Calculated properties

According to DFT-r2SCAN, C on La's site in hexagonal La2O3 in P-3m1 (charge +1, at a 4-fold site of O, 4-fold site of O and a 4-fold site of O, C1 symmetry, local vibrational mode: the 2nd highest of 6) (remark: its lab check passed, but had no case like this; the structure may be metastable in r2SCAN) has a ¹²C→¹³C isotope shift of the harmonic frequency for the defect's C atom of -38.8 cm^-1 and a harmonic isotopic shift on replacing ¹⁶O with ¹⁸O at a site 1.31 Å from the defect's C of -10.0 cm^-1.